- monoclinic HfSe<sub>3</sub> (001)/cubic GaN (110) interface: r2SCAN+rVV10 with HSE06 band edges valence offset (film less substrate) 0.20 eV, conduction offset (film less substrate) -1.98 eV
- P-3m1 BaMg2P2(0001) on R-3c Ga2O3(0001): r2SCAN+rVV10 with HSE06 band edges valence offset (film less substrate) 3.23 eV, conduction offset (film less substrate) 0.36 eV
- monoclinic Mg<sub>3</sub>P<sub>2</sub>O<sub>8</sub> (011)/rhombohedral RbNdS<sub>2</sub> (10-14) interface: r2SCAN+rVV10 with HSE06 band edges (remark: 4f levels left out) valence offset (film less substrate) -2.71 eV, conduction offset (film less substrate) 1.46 eV
- cubic Si (110)/tetragonal AlInP<sub>2</sub> (112) [zincblende (110)] interface, lattice match 2: HSE06 (remark: not checked against measurements) valence offset (film less substrate) 0.36 eV, conduction offset (film less substrate) -0.69 eV
- Ia-3 Lu2O3(100) on Fd-3m La2Sn2O7(100): r2SCAN+rVV10 with HSE06 band edges valence offset (film less substrate) -0.10 eV, conduction offset (film less substrate) 1.18 eV
- orthorhombic LaYO<sub>3</sub> (110)/loellingite FeAs<sub>2</sub> (001) interface: r2SCAN+rVV10 with HSE06 band edges valence offset (film less substrate) -2.76 eV, conduction offset (film less substrate) 2.27 eV
- cubic GaN (110)/orthorhombic CaTiO<sub>3</sub> (001) interface: r2SCAN+rVV10 with HSE06 band edges valence offset (film less substrate) 1.94 eV, conduction offset (film less substrate) 1.02 eV
- Fm-3m BaTe(100) on P-1 HfZrO4(001) [baddeleyite (001)]: r2SCAN+rVV10 with HSE06 band edges valence offset (film less substrate) 2.53 eV, conduction offset (film less substrate) -0.79 eV